Calculated properties

fcc Ir Σ11 (113)[1-10] symmetric tilt grain boundary containing F solute, substituting on the most compressed Ir site, one solute atom per 0.86 nm²; DFT-r2SCAN (remark: this method missed its lab check); impurity segregation energy with respect to the substitutional position in bulk Ir (negative = attractive): -0.23 eV
4H-CSi, C-on-Si antisite defect (C(Si)), in its lowest form at each charge; DFT-HSE06 (remark: not checked against measurements); formation energy change ΔE_form of the defect in charge state 0 for a -1.5% hydrostatic change in cell volume: -223 meV; formation energy change ΔE_form of the defect in charge state 0 for a +1.5% hydrostatic change in cell volume: 215 meV; ΔE_form (-2% biaxial strain, (001) plane, q = 0): -561 meV; ΔE_form (+2% biaxial strain, (001) plane, q = 0): 498 meV; ΔE_f (q = 0) at -1% strain under uniaxial stress along [100]: -107 meV; ΔE_f (q = 0) at +1% strain under uniaxial stress along [100]: 104 meV
low-density amorphous structure of InGaZnO4 at 5.24 grams per cubic centimetre, O atom (bonded to 1 In, 1 Ga and 1 Zn; 3.39 Å from the defect) at an O vacancy (charge 0; the missing O was bonded to 2 In, 1 Ga and 1 Zn; nearest metals Ga at 1.6 Å, Zn at 1.7 Å, In at 2.5 Å, In at 3.2 Å and Ga at 3.8 Å); DFT-r2SCAN (remark: such values missed their lab check; a learned potential made the glass); electric quadrupole coupling constant C_Q of the O-17 nucleus: 5.23 MHz; electric field gradient asymmetry parameter: 0.31
gas-phase dissociative ionization e⁻ + MoCp(OMe) → Mo(OMe)⁺ + Cp + 2 e⁻; PBE0-D3(BJ)//ωB97X-D3(BJ) (remark: not checked against measurements); thermodynamic energy threshold E_thr at 0 K: 11.24 eV
hydrogenation of hfac* by H2O2* to hfacH* and OOH* on Rh(111), Hhfac: hexafluoroacetylacetone (enol), hfac: hexafluoroacetylacetonate; RPBE//rev-vdW-DF2 (remark: a lower minimum lies just before the saddle); transition-state energy relative to the separately adsorbed reactants: 0.40 eV
Mo thermal ALD process Mo(CH2CHCH2)4/O2/NH3 on Mo(110), doses: 10 Pa for 2 s then 100 Pa for 10 s then 100 Pa for 10 s, with 5 s purges; a mean-field microkinetic model on rev-vdW-DF2 (worse than guessing on published processes) (remark: this model missed its lab check; the precursor already loosens a ligand as it lands; the model has no sink for the precursor's carbon, so any that stays limits growth; saturation is unsure, as dense layers rebuild the surface; self-limited growth); net areal density of Mo atoms added per cycle at 400 °C: 1.2 atoms/nm²
gaseous LaHEt2⁻, doublet, anion of: diethylhydridolanthanum; ωB97X-D3(BJ); ZPE correction: 3.483 eV
(Y, W) co-doped monoclinic Hf0.5Zr0.5O2 (P21/c) with 12.5% Y and 6.25% W on the cation sites, stress-free, one quasi-random Hf13Zr13Y4W2O64 cell; r2SCAN+rVV10 (remark: not checked against measurements); mean electronic dielectric constant: 4.79